Calculated properties

When TaIr3 (110) (Pm-3m) with a platinum (110) (Fm-3m) overlayer, coincidence cell 4 is calculated with r²SCAN+rVV10, the work of separation W_sep is 5.44 J m-2, the shortest interatomic distance across the interface is 2.62 Å and the work function of Pt minus that of TaIr3 is 1.44 eV.

We ran r²SCAN+rVV10 on germanium (100) (Fd-3m) with a titanium nitride (100) (Fm-3m) overlayer (remark: this method failed a lab check: work of separation) and found that its work of separation W_sep is 1.15 J m-2.

We ran r²SCAN+rVV10 with HSE06 band edges on Ir(111) on HfO2(110) (polar orthorhombic hafnia structure) and found that its electron barrier height is 3.21 eV.

When a zinc telluride/ZnxCd1−xTe (x = 0.8125) heterostructure (substrate: GaSb(001)) is calculated with HSE06+SOC, the barrier height for electrons going from ZnTe to Zn0.8125Cd0.1875Te is -0.145 eV, the barrier height for holes going from ZnTe to Zn0.8125Cd0.1875Te is -0.0211 eV, the calculated band gap E_g of ZnTe is 1.96 eV and the calculated band gap E_g of Zn0.8125Cd0.1875Te is 1.79 eV.

We ran r²SCAN+rVV10 on P213 CoSi(110) on F-43m CdSe(110), fit 3 and found that its shortest interatomic distance across the interface is 2.28 Å and its dipole-induced potential shift at the interface is 0.438 eV.

We ran r²SCAN+rVV10 on manganese titanate (10-14) (R-3) with an yttrium orthoaluminate (100) (Pnma) overlayer and found that its work of separation W_sep is 2.18 J m-2, its shortest interatomic distance across the interface is 1.96 Å and its dipole-induced potential shift at the interface is -0.408 eV.

We ran DFT (r2SCAN) on Heusler MgNi2Sn and found that its incompressibility is 129 GPa.

When AcNi5Si3 (Cmcm) is calculated with DFT (r2SCAN), the enthalpy of formation is -0.66 eV per atom.